Calculated properties

| Formula | Case | Method | Remark | Distance of the closest scandium atom from the vacancy site in the optimised geometry [Å] | Distance of the closest aluminum atom from the vacancy site in the optimised geometry [Å] |
|---|---|---|---|---|---|
| wurtzite-type Al0.67Sc0.33N(0001) capacitor with Ti-terminated TiN(111) electrodes at zero bias | 8 cation planes thick, ordered alloy with zigzag chains of the rarer cation, rock-salt TiN strained to fit the film, abrupt single-domain model, polarized from bottom to top, with one N vacancy in the layer of cation plane 7 from the bottom, one per 55 Å², neutral cell | r2SCAN+rVV10 | not checked against measurements; the electrode is strained by up to 5.6% | 2.12 | 1.96 |